Crystal, Case, Theory, Remark, Result
SiH4* decomposition to SiH3* and H* on the (10-15) face of ruthenium carrying 1.8 acetylacetonate groups per square nanometer, "1.69 nm² cell, acac: acetylacetonate", RPBE//rev-vdW-DF2, an adsorbed state may be short-lived; it may split as it lands, "ETS − EIS, with the adsorbed reactant as initial state 0.00 eV"
AlH2(N(CH3)3)* → AlH2* + N(CH3)3* on the Al-terminated Ni2Al3(10-11) surface, -, rev-vdW-DF2, "this method missed its lab check; only an estimate, as no saddle converged", "ETS − EIS, with the adsorbed reactant as initial state 0.73 eV"
reaction Co(tmeda)Cl2* → Co(tmeda)Cl* + Cl* on Si-terminated CoSi2(111) precovered with 6.1 Co per nm², "1.49 nm² cell, tmeda: tetramethylethylenediamine", r²SCAN+rVV10//rev-vdW-DF2, the same calculation in rev-vdW-DF2 missed its lab check on clean surfaces' barriers; an adsorbed state may be short-lived; the saddle has no imaginary mode on a rigid slab; the top lies below the separated reactants or products, "ETS − EIS, with the adsorbed reactant as initial state -0.01 eV"
reaction Ru(acac)2(CO)2* → Ru(CH3C(O)CC(CH3)O)(acac)(CO)2* + H* on Al-terminated RuAl(100) precovered with 2.5 CH3 per nm², "1.61 nm² cell, acac: acetylacetonate", r²SCAN+rVV10//rev-vdW-DF2, "the same calculation in rev-vdW-DF2 missed its lab check on clean surfaces' barriers; the barrier may be far too high, as the path may not begin at the reactant's lowest pose", "ETS − EIS, with the adsorbed reactant as initial state 1.46 eV"
"SiH2Cl2* → SiHCl2* + H* on F-precovered, Si-terminated tetragonal WSi2(112) (14.5 F/nm²)", 1.24 nm² cell, RPBE//rev-vdW-DF2, "the surface itself rearranges; the layer rearranges into a lower form than its reference; the layer has a lower arrangement that the search missed; counts from the reactant's rearranged layer; may include a further rebuilding of the surface; the reactant is unbound in this method, so this means little", "ETS − EIS, with the adsorbed reactant as initial state 1.99 eV"
cod dissociation from adsorbed Pt(CH3)(cod) on Pt(111), "cod: 1,5-cyclooctadiene", rev-vdW-DF2, this method missed its lab check, "ETS − EIS, with the adsorbed reactant as initial state 0.68 eV"
reaction SiH3Cl* → SiH3* + Cl* on Si-terminated MnP-type RhSi(011) (axes b < a < c) precovered with 4.4 CH2CHCH2 per nm², 1.58 nm² cell, RPBE//rev-vdW-DF2, "an adsorbed state may be short-lived; the layer rearranges into a higher form than its reference, and a lower one may exist; the path may rise further; only an estimate, as no saddle converged; the reactant is unbound in this method, so this means little", "ETS − EIS, with the adsorbed reactant as initial state 2.13 eV"
the reaction HfH(NH2)Cl* → Hf(NH2)Cl* + H* on Hf/N-terminated HfN(100), -, r²SCAN+rVV10//rev-vdW-DF2, the same calculation in rev-vdW-DF2 missed its lab check, "ETS − EIS, with the adsorbed reactant as initial state 0.73 eV"
SiClN(CH3)2* dissociation into N(CH3)2* + SiCl* on the silicon-terminated (210) surface of HfSi (b < c < a setting), -, optB88-vdW//rev-vdW-DF2, the same calculation in rev-vdW-DF2 missed its lab check, "ETS − EIS, with the adsorbed reactant as initial state 0.85 eV"
SiH2I2(a) → SiHI2(a) + H(a) on Si-terminated TaSi2(10-12) predosed to a coverage of 15.7 F atoms/nm², 1.53 nm² cell, RPBE//rev-vdW-DF2, "the surface itself rearranges; it may split as it lands; the layer has a lower arrangement that the search missed; the layer rearranges into a lower form than its reference; the search may have missed a lower arrangement of the layer; may include a further rebuilding of the surface; the reactant is unbound in this method, so this means little", "ETS − EIS, with the adsorbed reactant as initial state 1.61 eV"
the reaction Cu(acac)2* → Cu(acac)* + acac* on Al-terminated θ-CuAl2(001) precovered with 5.5 C2H5 per nm², "1.83 nm² cell, acac: acetylacetonate", r²SCAN+rVV10//rev-vdW-DF2, "the same calculation in rev-vdW-DF2 missed its lab check on clean surfaces' barriers; the surface itself rearranges; the layer rearranges into a higher form than its reference, and a lower one may exist; an adsorbed state may be short-lived; it may split as it lands", "ETS − EIS, with the adsorbed reactant as initial state 0.51 eV"
reaction O2* → 2 O* on Ir(211) precovered with 1.6 hfac per nm², "1.82 nm² cell, hfac: hexafluoroacetylacetonate", r²SCAN+rVV10//rev-vdW-DF2, the same calculation in rev-vdW-DF2 missed its lab check on clean surfaces' barriers, "ETS − EIS, with the adsorbed reactant as initial state 0.03 eV; Ea of the reverse step, with the products adsorbed apart as the reference 2.13 eV"
elementary step cyclo[CH(CH3)CH2CH2CH2CH2]* → cyclo[C(CH3)CH2CH2CH2CH2]* + H* on ZrSi2(021) with Si termination (lattice setting c < a < b), -, RPBE//rev-vdW-DF2, "the reactant is unbound in this method, so this means little", "ETS − EIS, with the adsorbed reactant as initial state 1.32 eV"
reaction Mo(CH2CHCH2)Cp(CO)2* → Mo(CH2CHCH)Cp(CO)2* + H* on Mo(110) precovered with 11.4 O per nm², 1.75 nm² cell, r²SCAN+rVV10//rev-vdW-DF2, "the same calculation in rev-vdW-DF2 missed its lab check on clean surfaces' barriers; the layer rearranges into a higher form than its reference, and a lower one may exist; the layer has a lower arrangement that the search missed", "ETS − EIS, with the adsorbed reactant as initial state 0.52 eV"
SiH2I2(a) → SiH2I(a) + I(a) on Si-terminated NiSi2(111) predosed to a coverage of 8.7 Cl atoms/nm², 1.15 nm² cell, r²SCAN+rVV10//rev-vdW-DF2, "the same calculation in rev-vdW-DF2 missed its lab check on clean surfaces' barriers; the surface itself rearranges; the barrier may be too high, as the path starts above the reactants' lowest state; the layer rearranges into a higher form than its reference, and a lower one may exist", "ETS − EIS, with the adsorbed reactant as initial state 2.70 eV"
Nb(CH3)3Cl2(a) → Nb(CH2)(CH3)2Cl2(a) + H(a) on Si-terminated NbSi2(10-12) predosed to a coverage of 7.8 Cl atoms/nm², 1.53 nm² cell, RPBE//rev-vdW-DF2, "the surface itself rearranges; an adsorbed state may be short-lived; the layer has a lower arrangement that the search missed; the layer rearranges into a higher form than its reference, and a lower one may exist; the reactant is unbound in this method, so this means little", "ETS − EIS, with the adsorbed reactant as initial state 4.23 eV"